Computed values

When tris(methylcyclopentadienyl)yttrium adsorbed on a full inhibitor layer of butanethiol (bound by BuSH → C4H9S* + ½ H2; 5.6 per nm²) on bare TiN(100) slab (cell footprint 1.78 nm²) is calculated with transition-state theory on r²SCAN+rVV10 (remark: not checked against measurements; its electronic state is in doubt; the reference layer relaxed to a lower form; with estimated vibrations), the log10 of the molecular desorption rate constant in s⁻¹ at 150 °C is 12.7.